Simulation summary

crystal	symmetry	functional	V/N [Å³/atom]
HfTiZr₂S₈	C2, no. 5	rev-vdW-DF2	21.4